F-43m phase of BAs with C-for-B substitution at 6.25% of the B positions (doping level 2.3×10²¹ cm⁻³), periodic dopants in the neutral charge state, lattice vectors of the r2SCAN-relaxed undoped host, spin-orbit effects omitted / TASK on r²SCAN geometries (remark: the same calculation in HSE06 missed its lab check) / calculated host band gap change from the same number of free electrons alone (jellium countercharge, no dopant atoms): -0.040 eV / m*e,opt of the undoped host at matched carrier density with jellium compensation: 0.386 m_0 / intraband plasma frequency of the pure host at equal electron doping with a homogeneous neutralizing background: 2.85 eV
2H-WS2 (P63/mmc) with Sb on 6.25% of the S sites (2.3×10²¹ cm⁻³), bulk layered crystal, periodic array of neutral dopants, at the undoped r2SCAN+rVV10 lattice, no spin-orbit coupling / HSE06 on r²SCAN+rVV10 geometries (remark: not checked against measurements; its carriers are neither clearly free nor bound) / energy of the conduction valley at 0.25 of the way from K to H relative to the band edge in the undoped host: 0.125 eV
Ti2AlC [P63/mmc], N trapped at a vacancy of Al, N next to 2 Al and 2 Ti, including the vacancy's formation, N taken from NH3 with release of H2, removed Al referred to the pure element / DFT-r2SCAN (remark: not checked against measurements) / E_sol (no ZPE): 2.46 eV / ZPE-corrected solution energy: 2.02 eV
TiSi₂(C54)(001), rearranged from the bare surface, at 3.8 adsorbed F per nm², reaction 1/2 F2(g) → F(surface), surface area of 1.57 nm² per cell / r²SCAN+rVV10 (remark: not checked against measurements; a rebuilt layer, which a real surface needn't reach) / mean ΔE_rxn from zero up to this coverage: -4.60 eV / mean reaction energy between 0.6 nm⁻² and this coverage: -4.57 eV
regular Si-N bond adjacent to the Si₃N₄/Si(001) interface, 1.8 Å into the amorphous Si3N4 from interface 1, total charge 0, reaction: among the atoms of Si-N + H2, a step that breaks H-H and forms Si-H, Si-H and N-H / r²SCAN+rVV10 (remark: one path at one site in one model; not checked against measurements) / energy of reaction (final minus initial state): 1.12 eV
one Al atom on substrate-free monolayer 1H-WSe₂ with a W-centred vacancy including three of its first-shell Se atoms (cut from the top face), relaxed adsorption geometry, approach from above / r²SCAN+rVV10 / nearest-neighbour Al–Se distance: 2.77 angstrom
initially clean m-HfO₂(1̄11) with an adsorbed HCl density of 3.1 × 10¹⁴ cm⁻², removal of one surface atom as H2O(g), surface area of 1.31 nm² per cell / rev-vdW-DF2//r²SCAN+rVV10 (remark: not checked against measurements; a rebuilt layer, which a real surface needn't reach; an upper bound) / ΔE_removal at the most favorable site found, with any ligands drawn from the surface: 1.25 eV
W diffusion along the Σ3 (112)[1-10] symmetric tilt grain boundary in bcc Mo / DFT-PBEsol (remark: the same calculation in r2SCAN missed its lab check) / W–V pair migration energy along [11̄0] (Mo sites): 1.47 eV / W–V pair migration energy along [111̄] (Mo sites): 1.24 eV
a-In–Ga–Zn–O with cation ratio In:Ga:Zn = 2:3:1, O atom (neighbours Ga at 1.87 Å (which has 4 O), In at 2.09 Å (4 O), In at 2.15 Å (5 O); 2.56 Å from the defect) at an O vacancy with one H 3.0 Å away (charge 0; as H on metal; the missing O was bonded to 2 In, 1 Ga and 1 Zn; the metals nearest to the vacant site are In at 1.9 Å, In at 2.0 Å, In at 2.6 Å, In at 2.9 Å and In at 3.4 Å) / HSE06 on r²SCAN geometries (remark: a learned potential made the glass; the structure isn't a minimum in HSE06; this form is never the stable one in HSE06) / s-projected atomic spin population (PAW sphere): 0.008 electrons / on-site p spin magnetisation within the PAW radius: 0.070 electrons
hexagonal elemental ruthenium [P6₃/mmc], decohesion at a (0001) layer of vanadium atoms substituting for ruthenium, 3.95 V atoms/nm² (1 per 4 primitive surface cells), charge-neutral supercell, cleaved between atomic layers 2.13 Å apart / PBEsol on rescaled r²SCAN geometries (remark: the same calculation in r2SCAN missed its lab check; may be of another magnetic state) / relaxed ΔW_sep per V atom (bulk-to-surface E_seg, negative if embrittling): 0.04 eV / relative change in relaxed work of separation with respect to the pure crystal: 0.4 %
HF adsorbed on Si-terminated Mo₃Si(110) precovered with 8.9 F per nm², in-plane cell area 1.35 nm² / r²SCAN+rVV10//rev-vdW-DF2 (remark: the same calculation in rev-vdW-DF2 missed its lab check on clean surfaces; the surface itself rearranges) / adsorption energy E_ads (negative = bound): -1.06 eV
InAs (F-43m) with F on 3.12% of the As sites (5.6×10²⁰ cm⁻³), periodic array of neutral dopants, at the undoped r2SCAN+rVV10 lattice, site symmetry mm2, no spin-orbit coupling / DFT-r2SCAN (remark: not checked against measurements) / root-mean-square matrix element for electron scattering by dopants, multiplied by the cell volume, at wavevector transfer 0.90 Å⁻¹ and 1.27 eV from the band edge: 140 eV Å³
germanium (100) surface in the 2×1 reconstruction with one fluorine atom at each end of every dimer, etch step (*Ge)GeF3 + H2O(g) → *GeH + GeF3(OH)(g) (H2O breaking the last Ge-Ge back bond; once the site has reacted with 2 F2), simulation cell of 1.28 nm² / HSE06-D3(BJ)//r²SCAN+rVV10 with a ωB97M-V cluster correction (remark: not checked against measurements) / energy change on adsorption of the intact reactant (negative if bound): -0.86 eV
amorphous In-Ga-Zn oxide (In:Ga:Zn = 1:3:6), O atom (neighbours Ga at 1.84 Å (which has 4 O), Ga at 1.90 Å (4 O), Zn at 2.00 Å (4 O); 2.46 Å from the defect) at an O vacancy with one H 2.4 Å away (charge 0; as H on metal; the missing O was bonded to 1 Ga and 2 Zn; the metals nearest to the vacant site are Zn at 1.6 Å, Ga at 1.8 Å, Ga at 2.7 Å, Zn at 2.9 Å and Zn at 3.4 Å) / HSE06 on r²SCAN geometries (remark: a learned potential made the glass; this form is never the stable one in HSE06) / s-projected atomic spin population (PAW sphere): 0.004 electrons / on-site p spin magnetisation within the PAW radius: 0.037 electrons
monoclinic indium gallium zinc oxide [P2/m], tungsten substitutional on indium next to a magnesium substitutional on zinc (W_In–Mg_Zn), Ga and Zn ordered in rows, charge +2, spin 1/2, on the In site with 6 O at a mean 2.19 Å, about C1 symmetry, nucleus: O with 1 W at 2.01 Å, 1 Zn at 2.06 Å and 2 In at 2.22 to 2.24 Å, 2.01 Å from the atom with the most spin, the higher in isotropic coupling's size of 2 such / r²SCAN on HSE06 geometries (remark: sensitive to the k-mesh) / nuclear quadrupole coupling constant of ¹⁷O: -0.79 MHz / net unpaired spin inside the atomic Voronoi polyhedron: 0.042 electrons
Sn on Ga's site near the interface of amorphous SiO2 on amorphous InGaZnO4 (model 2), 2.5 Å into the amorphous InGaZnO4 from interface 1, at a site bonded to 4 O / DFT-HSE06 (remark: one site in one model) / spin-only total magnetic moment of the supercell, charge state +1: 0.00 μ_B / shortest interatomic distance from the Sn atom to a bonded neighbour, O, charge state +1: 1.915 angstrom / IAO partial charge on Sn (charge state +1): 1.75 e
the first transition state in the aqueous cleavage of the Si-Si bond of SiH(SiH3)(OH)-SiH3 (a cluster model of silicon) by HF with H3O⁺, 3 further explicit waters, etchant at 1 mol/L, its parts already together, associative path; at this point: Si-F forms and H transfer / B3LYP-D4/C-PCM / distance between the central Si and the leaving Si: 2.420 angstrom / abs(ν_imag): 145 cm-1 / incipient Si–F bond length: 2.008 angstrom / angle between the forming bond and the leaving-group bond: 177 degrees
TiSi₂O₆ (amorphous), one N2 molecule, at one cell's bottleneck, in a ring of 1 Ti, 7 Si and 8 O atoms, centred 1.7 Å from the nearest atom of the undisturbed glass, closest contact N to O 2.64 Å, at the transition state / r²SCAN+rVV10 (remark: a learned potential made the glass) / guest harm. vib. freq. (highest, glass fixed): 2490 cm-1 / guest harm. vib. freq. (2nd highest, glass fixed): 280 cm-1 / 3rd highest harmonic frequency from the guest-only partial Hessian: 230 cm-1 / 4th highest harmonic frequency from the guest-only partial Hessian: 220 cm-1 / 5th highest harmonic frequency from the guest-only partial Hessian: 180 cm-1
solid Ti(C15H27N2)(C7H7) (C15H27N2 has SMILES CC(C)(C)c1nc(C(C)(C)C)c(C(C)(C)C)[n-]1, C7H7 has SMILES C1=CC=C[CH-]C=C1), hypothetical molecular crystal, P21/c, primitive cell containing 4 f.u., structure prototype: the Zr analog / r²SCAN+rVV10//rev-vdW-DF2 (remark: the same calculation in rev-vdW-DF2 missed its lab check on differences between like compounds) / sublimation energy at 0 K without ZPE: 132.1 kJ mol⁻¹ / approximate solid-to-gas enthalpy change at 298 K (static energy change − 2RT): 127.1 kJ mol⁻¹
OH-terminated α-cristobalite SiO₂(101) with 4.9 single Si-OH groups per nm², band of the N-C stretch of CH3 bonded to N (one mode per cell) at the reacting site after the step O-HfCl3* + MeNH2 → O-HfCl2(NHMe)* + HCl (earlier: HfCl4 binds at O-H and loses Cl as HCl), in-plane cell area of 1.6 nm² / r²SCAN+rVV10 (remark: not checked against measurements; the product may have lower forms) / surface-normal component of the infrared intensity per cell: 82 km/mol
diamond cubic Si [Fd-3m], B on Si's site next to Pt on Si's site, net spin 1 μB at charge 0 and 0 μB at charge -1 / DD-r²SCAN (remark: from an extrapolated curve; such barriers missed their lab check, and real ones can be far lower) / classical electron trapping barrier from configuration-coordinate potential energy curves, defect charge 0 before capture: 0.28 eV / classical h⁺ capture barrier (CCD curve crossing, q_initial = -1): 2.11 eV
polar o-ZrO₂ with 6.25% of the cations replaced by Er and 1.56% of the O sites left vacant as compensation, in-plane lattice fixed to the polar phase's (001) plane at +2% biaxial strain, most stable orientation of this phase, one Zr₃₀Er₂O₆₃ special quasirandom structure / HSE06 on r²SCAN+rVV10 geometries (remark: not checked against measurements) / energy referenced to the polar Pca21 film: -14.7 meV per formula unit
one Pd atom on a free-standing trigonal-prismatic (1H) MoSe₂ monolayer with two adjacent Se top-bottom pairs missing / rev-vdW-DF2 on r²SCAN+rVV10 geometries (remark: not checked against measurements; leaving the opening costs more) / energy barrier for passing through the monolayer from its lowest-energy site: 0.48 eV
reaction Ir(MeCp)(chd)* → Ir(cyclo[C(CH2)CHCHCHCH])(chd)* + H* on Ir(211) precovered with 7.7 NH per nm², 1.82 nm² cell, chd: 1,3-cyclohexadiene / r²SCAN+rVV10//rev-vdW-DF2 (remark: the same calculation in rev-vdW-DF2 missed its lab check on clean surfaces' barriers; it binds differently on the clean surface) / change in apparent activation energy relative to the clean surface, both measured from the gas phase: 2.70 eV
amorphous indium zinc oxide with an atomic In:Zn ratio of 5:1, In atom (bonded to 6 O at 2.03 to 2.35 Å), sample 6, generated by quenching, no defect introduced / r²SCAN with semicore states (remark: such values missed their lab check, which had only other elements; a learned potential made the glass) / nuclear quadrupole interaction constant C_Q(¹¹⁵In): -260 MHz
Ti-for-Ni substitution at the (111) twin boundary of MnP-structure NiSi, solute coverage 0.88 atoms/nm² / r²SCAN + Landauer transport (remark: this method missed its lab check on pure metals' clean boundaries; may not be converged) / change in specific resistance relative to the clean grain boundary: 0.18 fΩ m² / specific resistance (resistance × area): 1.73 fΩ m² / mean probability of electron backscattering at the interface: 51.5 % / Landauer conductance per unit cross-sectional area: 0.2971 ×10¹⁵ S/m²
bare Ag(111) substrate, ordered monolayer of C6H6O (R-OH → RO* + ½ H2, R = phenyl), surface density 3.97 molecules per nm², 2 in each cell / BEEF-vdW on rev-vdW-DF2 geometries (remark: not checked against measurements) / ΔE_rxn per molecule (vs uncoated surface + gas, negative if favourable): 0.15 eV / bare-surface work function Φ0: 4.67 eV
InAlP2 [P-4m2], Ni on In's site / r²SCAN with HSE06 band edges (remark: this method missed its lab check on levels) / zero-phonon line for electron capture in charge state 0: 1.50 eV / relaxation energy for electron capture in charge state 0: 0.24 eV / average vibrational quantum for electron capture by a centre of charge 0: 32 meV / lower bound to the Huang-Rhys S factor for electron capture at a centre in charge state 0: 7.5 / configuration-coordinate crossing-point barrier for electron capture by the 0 charge state: 1.69 eV / full width at half maximum of the emission band at 300 K for electron capture at charge 0: 0.28 eV
H₃O⁺-mediated Si–O bond hydrolysis in SiF₃–OSiH₃ (SiO₂ cluster model) in aqueous solution, no added explicit water, 1 mol L⁻¹ etchant, associative reaction path / DLPNO-CCSD(T)/CBS//B3LYP-D4 plus ωB97M-V/SMD solvation (remark: this method missed its lab check; the change with temperature is unreliable; with so few waters the barrier may be far off) / common logarithm of the transition-state theory (TST) rate per bond per second in 1 molar etchant at 80 °C: -5.2 / common logarithm of the transition-state theory (TST) rate per bond per second in 1 molar etchant at 160 °C: -3.0
second transition state for cleavage of the Si–N bond in the SiCN cluster model SiF₃-N(CH₃)SiH₃ by HF₂⁻ in water, 3 further explicit waters, etchant at 1 mol/L, associative path; at this point: H transfer / ωB97M-V/SMD//B3LYP-D4 / Wiberg bond order between the central Si and the leaving N: 0.61 / intrinsic atomic orbital partial charge on the central silicon atom: 2.02 e / q_IAO(leaving N): -0.92 e
decomposition of SiCl₃* to SiCl₂* + Cl* on Ru/Si-terminated RuSi(110) in the CsCl structure type, preloaded with 14.4 Si/nm², in-plane cell area 0.97 nm² / RPBE//rev-vdW-DF2 (remark: the clean surface's value is doubtful) / change in apparent activation energy relative to the clean surface, both measured from the gas phase: 0.50 eV
amorphous gallium zinc oxide with an atomic Ga:Zn ratio of 1:5, O atom (neighbours Zn at 1.79 Å (which has 3 O), Zn at 1.91 Å (4 O), Zn at 1.91 Å (4 O); 3.02 Å from the defect) at an O vacancy (charge 0; the missing O was bonded to 1 Ga and 2 Zn; nearest metals Ga at 1.5 Å, Zn at 1.5 Å, Zn at 2.2 Å, Zn at 3.2 Å and Zn at 3.6 Å) / LAK ΔSCF on r²SCAN geometries (remark: not checked against measurements; a learned potential made the glass) / O 1s XPS binding energy shift vs. the mean over O atoms in the defect-free film: -0.48 eV